Simulation summary

Compound & Symmetry & Method & Formation energy [eV/atom] \\
\hline
Cu2Zn3O5 & R3m & SevenNet-0 (machine-learned potential) & -1.0 \\